First-principles data

Compound; System; Theory; WBI(Sc–O), ligand phenolic group; Lowest Sc–OH2 Wiberg bond index; Highest Wiberg bond index (WBI) between Sc and a coordinated water molecule
[Sc(C6H5O2)(H2O)6]²⁺ complex in water; "pentagonal bipyramidal, singlet, ligand bound by 1 phenolic O, protonated at phenolic O; ligand, in any protonation state: catecholate"; ωB97M-V/SMD//B3LYP-D4 with no outer waters; 0.79; 0.29; 0.32